DFT results

Calculations on HfZrGe₂S₈ (P2) with PBE yield a ⟨d_NN⟩ (S site, 3-fold coordination) of 2.641 angstrom.